Computed values

Within r2SCAN on HSE06 geometries, a Cl dopant on an O site adjacent to a N dopant on an O site in monoclinic gallium sesquioxide (charge +1, spin 1/2, on the O site with 3 Ga at a mean 1.91 Å and the O site with 3 Ga at a mean 1.87 Å, about C1 symmetry, nucleus: O with 3 Ga at 1.84 to 1.97 Å, 2.67 Å from the atom with the most spin) (remark: in a test radical the isotropic part was over 25% off the all-electron value) is found to have an a_iso(¹⁷O) of -25.0 MHz and an anisotropic ¹⁷O hyperfine coupling constant b (A∥ = a + 2b) of -11.3 MHz.

A Hf dopant on an Al site adjacent to a Hf dopant on an Al site in corundum (aluminum(III) oxide) (charge +1, spin 1/2, about D3 symmetry, nucleus: O with 3 Al at 1.85 to 2.00 Å and 1 Hf at 2.01 Å, 2.01 Å from the atom with the most spin, mean of 6 alike) was studied in PBEsol on HSE06 geometries, where its a_iso(¹⁷O) equals -0.34 MHz, its anisotropic ¹⁷O hyperfine coupling constant b (A∥ = a + 2b) equals -2.10 MHz and its site spin magnetisation (Voronoi-cell integration) equals 0.020 electrons.

A Pd dopant on a Zn site in zinc monoxide (charge 0, spin 1, about Cs symmetry, nucleus: O with 3 Zn at 1.97 Å and 1 Pd at 2.14 Å, 2.14 Å from the atom with the most spin, mean of 2 alike) was studied in HSE06, where its a_iso(¹⁷O) equals -35.1 MHz, its anisotropic ¹⁷O hyperfine coupling constant b (A∥ = a + 2b) equals -13.2 MHz, its ¹⁷O quadrupole coupling constant equals -2.00 MHz, its EFG asymmetry (V_xx − V_yy)/V_zz equals 0.03, its site spin magnetisation (Voronoi-cell integration) equals 0.162 electrons and its s-projected spin magnetization within the atom's PAW sphere equals 0.009 electrons.

A Sc dopant on a Mg site adjacent to interstitial H in magnesium monoxide (charge +1, spin 1/2, about C3v symmetry, nucleus: O with 1 H at 1.74 Å and 6 Mg at 2.09 to 2.19 Å, 1.74 Å from the atom with the most spin) was studied in HSE06 (remark: this charge is never the stable one), where its a_iso(¹⁷O) equals -108 MHz, its anisotropic ¹⁷O hyperfine coupling constant b (A∥ = a + 2b) equals -27.5 MHz, its ¹⁷O quadrupole coupling constant equals -1.76 MHz, its EFG asymmetry (V_xx − V_yy)/V_zz equals 0.00, its site spin magnetisation (Voronoi-cell integration) equals 0.166 electrons and its s-projected spin magnetization within the atom's PAW sphere equals 0.013 electrons.

Mn on Hf's site in HfSiO4 in I41/amd (charge -2, spin 5/2, about D2d symmetry, nucleus: O with 1 Si at 1.60 Å, 1 Hf at 2.15 Å and 1 Mn at 2.17 Å, 2.17 Å from the atom with the most spin, mean of 4 alike) was studied in HSE06, where its a_iso(¹⁷O) equals -8.44 MHz, its anisotropic ¹⁷O hyperfine coupling constant b (A∥ = a + 2b) equals -1.11 MHz, its ¹⁷O quadrupole coupling constant equals -2.71 MHz, its EFG asymmetry (V_xx − V_yy)/V_zz equals 0.78, its site spin magnetisation (Voronoi-cell integration) equals 0.038 electrons and its s-projected spin magnetization within the atom's PAW sphere equals 0.004 electrons.

A Hf dopant on an Y site adjacent to interstitial H in cubic yttrium sesquioxide in Ia-3, cubic (charge +1, spin 1/2, on the Y site with 6 O at a mean 2.28 Å, about C1 symmetry, nucleus: O with 4 Y at 2.26 to 2.33 Å and 1 H at 2.48 Å, 2.48 Å from the atom with the most spin) was studied in HSE06 (remark: this charge is never the stable one), where its a_iso(¹⁷O) equals -14.0 MHz, its anisotropic ¹⁷O hyperfine coupling constant b (A∥ = a + 2b) equals -9.46 MHz, its ¹⁷O quadrupole coupling constant equals -1.13 MHz, its EFG asymmetry (V_xx − V_yy)/V_zz equals 0.46, its site spin magnetisation (Voronoi-cell integration) equals 0.053 electrons and its s-projected spin magnetization within the atom's PAW sphere equals 0.002 electrons.

Within DD-PBE0 on HSE06 geometries, a Ti dopant on a Hf site in ferroelectric orthorhombic hafnium(IV) oxide (charge -1, spin 1/2, about C1 symmetry, nucleus: O with 2 Hf at 2.01 to 2.10 Å and 1 Ti at 2.11 Å, 2.11 Å from the atom with the most spin) (remark: the electron may be partly the host's own) is found to have an a_iso(¹⁷O) of 2.96 MHz, an anisotropic ¹⁷O hyperfine coupling constant b (A∥ = a + 2b) of -1.44 MHz, a ¹⁷O quadrupole coupling constant of 1.77 MHz and a site spin magnetisation (Voronoi-cell integration) of 0.011 electrons.

A Tc dopant on a Si site in alpha-quartz silicon(IV) oxide (charge +1, spin 1, about C2 symmetry, nucleus: O with 2 Si at 1.60 to 1.62 Å, 3.98 Å from the atom with the most spin, mean of 2 alike) was studied in DD-PBE0 on HSE06 geometries, where its a_iso(¹⁷O) equals -0.36 MHz, its anisotropic ¹⁷O hyperfine coupling constant b (A∥ = a + 2b) equals -0.38 MHz, its ¹⁷O quadrupole coupling constant equals -5.51 MHz and its site spin magnetisation (Voronoi-cell integration) equals 0.003 electrons.

Within HSE06, an As dopant on a Ge site adjacent to an As dopant on a Ge site in rutile germanium(IV) oxide in P42/mnm, tetragonal (charge +1, spin 1/2, about C2v symmetry, nucleus: O with 3 Ge at 1.87 to 1.90 Å, 4.34 Å from the atom with the most spin, mean of 2 alike) (remark: this charge is never the stable one) is found to have an a_iso(¹⁷O) of -18.3 MHz, an anisotropic ¹⁷O hyperfine coupling constant b (A∥ = a + 2b) of -1.34 MHz, a ¹⁷O quadrupole coupling constant of 8.04 MHz, an EFG asymmetry (V_xx − V_yy)/V_zz of 0.07, a site spin magnetisation (Voronoi-cell integration) of 0.009 electrons and a s-projected spin magnetization within the atom's PAW sphere of 0.002 electrons.

An Al dopant on a Zr site adjacent to an O-site vacancy in monoclinic zirconium(IV) oxide (charge +2, spin 1/2, on the O site with 3 Zr at a mean 2.09 Å, about C1 symmetry, nucleus: O with 3 Zr at 2.02 to 2.23 Å, 2.58 Å from the atom with the most spin) was studied in HSE06, where its a_iso(¹⁷O) equals -14.9 MHz, its anisotropic ¹⁷O hyperfine coupling constant b (A∥ = a + 2b) equals -9.14 MHz, its ¹⁷O quadrupole coupling constant equals -1.15 MHz, its EFG asymmetry (V_xx − V_yy)/V_zz equals 0.72, its site spin magnetisation (Voronoi-cell integration) equals 0.051 electrons and its s-projected spin magnetization within the atom's PAW sphere equals 0.002 electrons.

Within HSE06, a Ga dopant on a Hf site adjacent to an O-site vacancy in hafnium zirconate in Pc, monoclinic (polar orthorhombic phase, Hf and Zr in alternate (001) planes, charge 0, spin 1/2, on the O site with 2 Hf and 1 Zr at a mean 2.11 Å, about C1 symmetry, nucleus: O with 1 Ga at 2.06 Å, 2 Zr at 2.14 to 2.28 Å and 1 Hf at 2.21 Å, 2.06 Å from the atom with the most spin) (remark: this charge is never the stable one) is found to have an a_iso(¹⁷O) of -44.9 MHz, an anisotropic ¹⁷O hyperfine coupling constant b (A∥ = a + 2b) of -6.22 MHz, a ¹⁷O quadrupole coupling constant of -1.72 MHz, an EFG asymmetry (V_xx − V_yy)/V_zz of 0.72, a site spin magnetisation (Voronoi-cell integration) of 0.046 electrons and a s-projected spin magnetization within the atom's PAW sphere of 0.005 electrons.

A Pd dopant on a Ti site in rutile (titanium(IV) oxide) (charge +2, spin 1, about Cs symmetry, nucleus: O with 1 Pd at 1.94 Å and 2 Ti at 2.14 to 2.18 Å, with the most spin, mean of 2 alike) was studied in PBEsol on HSE06 geometries (remark: a lower, rearranged state exists), where its a_iso(¹⁷O) equals -9.32 MHz, its anisotropic ¹⁷O hyperfine coupling constant b (A∥ = a + 2b) equals -35.9 MHz, its ¹⁷O quadrupole coupling constant equals -2.71 MHz and its site spin magnetisation (Voronoi-cell integration) equals 0.487 electrons.

A Cr dopant on a Ti site in antiferrodistortive strontium titanium trioxide (charge 0, spin 1, about C1 symmetry, nucleus: O with 1 Ti at 1.92 Å, 1 Cr at 1.96 Å and 2 Sr at 2.68 to 2.69 Å, 1.96 Å from the atom with the most spin) was studied in r2SCAN on HSE06 geometries (remark: some of the distortion may be the host's own; in a test radical the isotropic part was over 25% off the all-electron value), where its a_iso(¹⁷O) equals -1.03 MHz and its anisotropic ¹⁷O hyperfine coupling constant b (A∥ = a + 2b) equals 1.42 MHz.

A Si dopant on an In site adjacent to a Zn dopant on an In site in bixbyite diindium trioxide in Ia-3, cubic (charge +1, spin 1/2, on the In site with 6 O at a mean 2.19 Å and the In site with 6 O at a mean 2.19 Å, about C1 symmetry, nucleus: O with 3 In at 2.12 to 2.20 Å and 1 O at 2.23 Å, with the most spin) was studied in DD-PBE0 on HSE06 geometries (remark: a lower, rearranged state exists), where its a_iso(¹⁷O) equals -67.1 MHz, its anisotropic ¹⁷O hyperfine coupling constant b (A∥ = a + 2b) equals -89.8 MHz, its ¹⁷O quadrupole coupling constant equals -7.53 MHz and its site spin magnetisation (Voronoi-cell integration) equals 0.565 electrons.

Within PBEsol on HSE06 geometries, Co on La's site in hexagonal La2O3 in P-3m1 (charge -1, spin 3/2, about C3v symmetry, nucleus: O with 1 Co at 2.00 Å and 3 La at 2.43 to 2.49 Å, 2.0 Å from the atom with the most spin, mean of 3 alike) is found to have an a_iso(¹⁷O) of -7.90 MHz, an anisotropic ¹⁷O hyperfine coupling constant b (A∥ = a + 2b) of 2.74 MHz, a ¹⁷O quadrupole coupling constant of -2.48 MHz and a site spin magnetisation (Voronoi-cell integration) of 0.112 electrons.

A B dopant on a Si site adjacent to a B dopant on a Si site in sinoite (disilicon dinitride oxide) (charge -1, spin 1/2, about C1 symmetry, nucleus: O with 1 B at 1.46 Å and 1 Si at 1.61 Å, 2.47 Å from the atom with the most spin) was studied in DD-PBE0 on HSE06 geometries, where its a_iso(¹⁷O) equals -22.4 MHz, its anisotropic ¹⁷O hyperfine coupling constant b (A∥ = a + 2b) equals -4.73 MHz, its ¹⁷O quadrupole coupling constant equals -6.74 MHz and its site spin magnetisation (Voronoi-cell integration) equals 0.026 electrons.